DFT results

[r²SCAN ΔSCF on HSE06 geometries] Si3N4 layer on the (001) surface of silicon, Si atom (bonded to 1 N at 1.82 Å and 2 Si at 2.36 to 2.45 Å; 3.2 Å from the defect's centre; 1.0 Å into the Si from the interface) at an N vacancy with added H (charge 0; 0.3 Å into the amorphous Si3N4 from the interface) in a stack (remark: atoms' shifts narrowly missed their lab check; one small model of the interface; atoms move off their sites; the frozen core made Si's shifts 12% too large in test molecules): XPS binding-energy shift of Si 2p from the same atom's defect-free value = -0.81 eV
[PBEsol ΔSCF on HSE06 geometries] Si2N2O on Si(001), Si atom (bonded to 1 H at 1.47 Å, 1 O at 1.66 Å and 2 N at 1.70 to 1.71 Å; 2.1 Å from the defect's centre; 3.5 Å into the amorphous Si2N2O from the interface) at an N vacancy (charge 0; spin moment 1 μB; 2.7 Å into the amorphous Si2N2O from the interface) in a stack (remark: atoms' shifts narrowly missed their lab check; one small model of the interface; the mean of any spin-split line; atoms move off their sites; the frozen core made Si's shifts 12% too large in test molecules; includes this model's interface dipole): ΔBE(Si 2p) vs. the interior mean of defect-free Si = 2.24 eV
[PBEsol ΔSCF on r²SCAN geometries] 4H-SiC [P63mc], B on C's site next to Mg on Si's site, 4H polytype, charge -1, on the C site with 4 Si at 1.89 Å and the Si site with 4 C at 1.89 to 1.90 Å, atom: Si with 3 C at 1.87 to 1.91 Å and 1 B at 1.92 Å, 1.9 Å from the defect (remark: such values missed their lab check; the frozen core may make Si's shifts 10 to 20% too large): Si 2p binding energy shift with respect to the corresponding site in the pristine bulk = -0.80 eV, Si 2p core-level binding energy shift relative to the average over Si sites in the perfect crystal = -0.82 eV
[PBEsol ΔSCF on HSE06 geometries] SiO2/4H-SiC(11-20) interface, Si atom (bonded to 2 O at 1.74 to 1.96 Å, 2 C at 1.93 to 1.99 Å and 1 Si at 2.38 Å; 1.7 Å from the defect's centre; 0.5 Å into the 4H-SiC from the interface) at a C vacancy (charge 0; 0.8 Å into the 4H-SiC from the interface) in a stack (remark: atoms' shifts narrowly missed their lab check; one small model of the interface; atoms move off their sites; the frozen core made Si's shifts 12% too large in test molecules): XPS binding-energy shift of Si 2p from the same atom's defect-free value = 0.41 eV, initial-state component of the Si 2p CLS vs. the same atom in the defect-free cell = 0.59 eV, final-state term of ΔE_B(Si 2p) relative to the same atom in the defect-free model = -0.18 eV
[HSE06 ΔSCF] SiO2 layer on the (110) surface of silicon, Si atom (bonded to 1 H at 1.62 Å, 1 O at 1.62 Å and 2 Si at 2.32 to 2.33 Å; bonded to the added H; 1.1 Å into the Si from the interface) at interstitial H (charge +1; 0.6 Å into the Si from the interface) in a stack (remark: atoms' shifts narrowly missed their lab check; one small model of the interface; the frozen core made Si's shifts 12% too large in test molecules): XPS binding-energy shift of Si 2p from the same atom's defect-free value = 1.23 eV
[HSE06 ΔSCF] Si4O5N2 on Si(001), Si atom (bonded to 4 Si at 2.33 to 2.47 Å; 4.1 Å from the defect's centre; 5.2 Å into the Si from the interface) at interstitial H (charge -1; 7.4 Å into the Si from the interface) in a stack (remark: atoms' shifts narrowly missed their lab check; one small model of the interface; the frozen core made Si's shifts 12% too large in test molecules): XPS binding-energy shift of Si 2p from the same atom's defect-free value = -0.73 eV
[HSE06 ΔSCF] HfO2/SiO2 on Si(001), Si atom (bonded to 1 O at 1.69 Å and 3 Si at 2.34 to 2.54 Å; 1.3 Å from the defect's centre; 0.5 Å into the Si from the Si/SiO2 interface at the channel's lower face) at an O vacancy (charge 0; 0.2 Å into the Si from the Si/SiO2 interface at the channel's lower face) in a stack (remark: atoms' shifts narrowly missed their lab check; one small model of the interface; the frozen core made Si's shifts 12% too large in test molecules): XPS binding-energy shift of Si 2p from the same atom's defect-free value = -0.64 eV